{"formula": "IrRh2Ni2Al5", "sg": "P4/mmm", "case": "(110) slab, 8.3-Å-thick slab", "xc": "r2SCAN", "theoretical energy gap [eV]": 0.00}
{"formula": "AgSnCrSe3", "sg": "Cmcm", "xc": "PBEsol+DMFT", "largest persistent d-electron local moment in the paramagnet [μ_B]": 3.241, "maximum instantaneous local moment of a d shell [μ_B]": 3.462}
{"formula": "MnAu4Al2", "sg": "I4/mmm", "case": "neutral Mn interstitial, 28-atom cell, from the pure elements", "xc": "HSE06", "remark": "doubtful: it includes the strain energy of another functional's geometry", "defect formation energy [eV]": -0.64}
{"formula": "Pd2Au2Bi", "sg": "P4/mbm", "case": "(100) surface, 14.5 Å film", "xc": "MVS", "E_vac − EF [eV]": 4.65}
{"formula": "Ra2FeTaO6", "sg": "Fm-3m", "case": "neutral Ra vacancy (V_{Ra}), simulation box of 40 atoms", "xc": "HSE06", "remark": "not the ground state", "theoretical largest spacing between adjacent energy levels near the Fermi level [eV]": 2.583, "theoretical ε(lowest unoccupied) − ε(highest occupied) [eV]": 0.000, "total spin magnetic moment of the cell [μ_B]": 18, "highest spin moment of any atom [μ_B]": 4.041}
{"formula": "Sn8Si7C", "sg": "Cm", "case": "neutral C antisite on the Si site (C_{Si}) (site 2 of 7), 48-atom simulation cell, with respect to the elemental phases", "xc": "PET-OMat-S (machine-learned potential)", "defect formation energy [eV]": 1.87}
{"formula": "ZrTi2N4", "sg": "Cmcm", "case": "substitutional Ta impurity at the Ti site (Ta_{Ti}), substituted fraction x = 1/12", "xc": "SCAN+rVV10", "remark": "doubtful: it includes the strain energy of another functional's geometry", "substitution energy E_sub [eV]": 0.23}
{"formula": "La3Cu3Sb4", "sg": "I-43d", "case": "Ba substituting for La, 1 in 12", "xc": "r2SCAN", "cell length a [Å]": 9.933, "doped-site bond distance d_avg, averaged over the 12 nearest neighbours [Å]": 3.367, "volume change per atom [%]": 1.359}
{"formula": "PbSn2Te3", "sg": "Immm", "case": "(010) slab, 12.7-Å-thick slab", "xc": "HSE06", "IP [eV]": 4.38}
{"formula": "SnPb2Mg2Se2Te3", "sg": "Imm2", "xc": "HSE06", "density [g/cm3]": 6.476, "average nearest-neighbor distance [Å]": 2.914, "cell length a [Å]": 4.220, "lattice parameter b [Å]": 6.289, "c-axis lattice parameter [Å]": 21.69, "Pb–neighbour distance averaged over the 6 closest atoms [Å]": 3.184}
{"formula": "Mg2VI6", "sg": "P-31m", "case": "sheet, 2 layers", "xc": "PBEsol+DMFT", "largest persistent d-electron local moment in the paramagnet [μ_B]": 3.016, "maximum instantaneous local moment of a d shell [μ_B]": 3.103}
{"formula": "Pb3CdS4", "sg": "Imm2", "case": "substitutional Ag impurity at the Pb site (Ag_{Pb}) (5-fold site), substituted fraction x = 1/9", "xc": "rev-vdW-DF2", "remark": "doubtful: it includes the strain energy of another functional's geometry", "substitution energy E_sub [eV]": 1.47}